Computed values

## tetragonal TiTaNb (I4mm), (100) surface, 8.2 Å film
r2SCAN results
computed bandgap energy: 0.00 eV

## orthorhombic Fe₃PdNi₄ (Pmma)
r2SCAN results
D(E) averaged from about 0.4 eV below to about 0.4 eV above EF: 0.647 states/eV per atom
near-EF spin polarization: -57.42 %
largest local magnetic moment (spin contribution): 3.144 μB

## IrAl5 (I4/mcm), neutral H interstitial, 24-atom cell
vdW-DF-cx results
D(E) averaged from about 0.4 eV below to about 0.4 eV above EF: 0.271 states/eV per atom

## cubic Y₃NpH₈ (Pm3̄m)
r²SCAN+SOC results
remark: not the ground state
net spin moment: 0.32 μB per atom

## rhombohedral Pd₃AuP₈ (R3̄), neutral Au-on-Pd antisite (AuPd), 24-atom cell
r2SCAN results
D(E) averaged from about 0.4 eV below to about 0.4 eV above EF: 0.390 states/eV per atom

## cubic IrNiSi (F4̄3m)
BLYP results
remark: doubtful: it includes the strain energy of another functional's geometry
ΔHf: -0.45 eV per atom

## BaRh2B2 (I4/mmm), neutral Ba vacancy, 25-atom cell
PBEsol results
D(E) averaged from about 0.4 eV below to about 0.4 eV above EF: 0.303 states/eV per atom

## MoRu7 (P-6m2)
r2SCAN results
D(E) averaged from about 0.2 eV below to about 0.2 eV above EF: 0.848 states/eV per atom

## cubic MgZrPdCu (F4̄3m)
EAM (force field) results
compression modulus: 114 GPa

## GaPSe4 (P-42c), Sn substituting for Ga, 1 in 4
DD-RSH-CAM results
computed highest occupied to lowest unoccupied eigenvalue gap: 0.940 eV
net spin magnetic moment per cell: 1 μB
largest local magnetic moment (spin contribution): 0.155 μB

## PbSn4SeTe4 (I4/mmm)
SevenNet-0 (machine-learned potential) results
average volume per atom: 32.4 A^3/atom

## Ba2RuO2Se2 (C2/m), (010) surface, 8.0 Å film
PBEsol results
work function: 3.12 eV

## tetragonal CrCo₂Ga (P4/mmm), neutral Co monovacancy (VCo), 32-atom cell, from the pure elements
PBEsol results
formation energy E_f: 1.81 eV

## trigonal InGaAlAs₃ (P3m1)
HSE06 results
computed bandgap energy: 0.98 eV

## orthorhombic Mo₃CrC₄ (Imm2), (100) surface, 4.3 Å film
r2SCAN results
surface energy per unit area: 3.45 J m-2

## monoclinic Ag₂InNiF₈ (P2/m), neutral In-on-Ag antisite (InAg), 24-atom cell, from the pure elements
r²SCAN+rVV10 results
remark: doubtful: it includes the strain energy of another functional's geometry
formation energy E_f: -4.62 eV